compound  symmetry  theory  result
CaY5Ag4  P4/mmm  r2SCAN  plasma frequency ω_p 3.33 eV; square root of the mean-square Fermi velocity 3.98 ×10⁵ m/s; bulk resistivity × electron mean free path 19.4 ×10⁻¹⁶ Ω m²; smallest principal plasma frequency 2.07 eV; maximum plasma frequency 3.81 eV; best-axis ρλ 15.1 ×10⁻¹⁶ Ω m²
Ni8Al2Sb  C2/m  r2SCAN  size of the Sb NMR quadrupolar coupling C_Q 83.1 MHz; highest nuclear quadrupole resonance frequency of antimony 24.5 MHz
Zr2RuPtSb2  I-42d  r2SCAN  electron density-of-states effective mass 1.9 m_0; CB effective density of states at room temperature 6.6e+19 cm⁻³; energy separation to the next conduction band 0.00 eV; effective hole mass 1.0 m_0; DOS effective mass m*_DOS (holes) 3.7 m_0; N_v at room temperature 1.8e+20 cm⁻³
Ba2ZnTe2F2  P-4m2  r²SCAN+rVV10  m_n* parallel to the (001) plane 0.24 m_0; electron effective mass along c 0.91 m_0
Zr2NiZn  P4/mmm  r2SCAN  bulk modulus B 121 GPa
RbAgMoO4  P2_1/m  r2SCAN  mean Bader effective charge Q_B of Rb 0.90 e; mean Bader effective charge Q_B of Ag 0.70 e; mean Bader effective charge Q_B of Mo 2.66 e; mean Bader effective charge Q_B of O -1.06 e
MnRhBi3  Cmmm  r²SCAN+rVV10  normalized volume derivative of the magnetic moment, (V/M)(dM/dV) 0.20; incompressibility K 39.8 GPa
C14H12Br2N8O4Pd  P-1  r²SCAN+rVV10  E_hull 190 meV/atom; cohesive energy per atom 4.98 eV/atom; calculated density 2.33 g/cc
Tl2Co3F8  C2/m  r²SCAN+U+rVV10  cell volume per atom 16.1 Å³/atom
urusovite (CuAlO(AsO4))  -  r2SCAN  separation of the two highest valence bands in the VBM spin channel 0.00 eV
Pd2Pt2P  Ccc2  r2SCAN  ε′(633 nm) -5.8; imaginary part of the dielectric constant at a wavelength of 633 nm 21
NiP4O12  C2/c  HSE06  computed lowest direct bandgap 2.43 eV
Tl3InCr2Se6  C2/m  r²SCAN+rVV10  cell volume per atom 24.3 Å³/atom
Sr2IrIn8  P4/mmm  r2SCAN  cell volume per atom 25.7 Å³/atom
Ag6ScF12  R-3  r2SCAN  site-resolved magnetic moment (Ag) 0.32 Bohr magnetons
Sc5Pd4Ga  P4/mmm  r2SCAN  spectral reflectance R(λ) at 450 nm 30 %; spectral reflectance R(λ) at 550 nm 42 %; spectral reflectance R(λ) at 633 nm 55 %; spectral reflectance R(λ) at 650 nm 56 %
Ru2Sb3As  Pm  r2SCAN  K/G 1.44; v_l 5.40 km s⁻¹; sound velocity v_T (shear mode) 3.25 km s⁻¹; mean sound speed 3.59 km s⁻¹; Debye temperature (Θ_D) 392 K; κ_min 0.89 W/(m·K)
C3H7CdNO6  Pna21  r²SCAN+rVV10  mean Bader effective charge Q_B of N -1.18 e; mean Bader effective charge Q_B of H 0.32 e; mean Bader effective charge Q_B of Cd 1.41 e; mean Bader effective charge Q_B of C 1.71 e; mean Bader effective charge Q_B of O -1.26 e
Au7Al2Sn2  P-1  r2SCAN  44 component of the elastic stiffness tensor in Voigt notation 14.4 GPa; 55 component of the elastic stiffness tensor in Voigt notation 18.3 GPa; 66 component of the elastic stiffness tensor in Voigt notation 27.2 GPa; 14 component of the elastic stiffness tensor in Voigt notation 10.2 GPa; 15 component of the elastic stiffness tensor in Voigt notation 13.3 GPa; 16 component of the elastic stiffness tensor in Voigt notation 8.4 GPa
AuSnBi2  P4/nmm  r²SCAN+rVV10  ΔE_f 0.04 eV/atom
Sr2GeS4  P2_1/m  r²SCAN+rVV10 shifted to the HSE06 gap  refractive index n along [010] at λ = 589 nm 2.26; refractive index at 589 nm normal to the bc plane 2.27; refractive index along the c axis at 589 nm 2.30
Li7Ba2  R-3m  r2SCAN  electron occupation of the 5p subshell per barium atom 6.0; occupied Ba 5p band centre relative to E_F -14.67 eV
SrCu2GeSe4  Ama2  HSE06  computed lowest direct bandgap 1.85 eV; bandgap calculated with spin–orbit coupling (SOC) 1.70 eV
CaAg5SbO6  P-31c  r²SCAN shifted to the HSE06 gap  zero-frequency electronic refractive index 2.35; optical permittivity ε_opt 5.54; refractive index at 589 nm 2.58; Δn (long-wavelength limit) 0.023; birefringence at a wavelength of 589 nm 0.063; photon energy at which the direct absorption coefficient reaches 1 μm⁻¹ 2.29 eV